DFT results

bismuth orthoborate (BiBO<sub>3</sub>) (P2<sub>1</sub>/c), Bi vacancy by r2SCAN with HSE06 band edges -> number of unpaired electrons in the -2 charge state 1, number of unpaired electrons in the -3 charge state 0.00
SrMgGe (Pnma), N on the Ge site by r2SCAN with HSE06 band edges -> number of unpaired electrons in the +1 charge state 0.00, number of unpaired electrons in the 0 charge state 1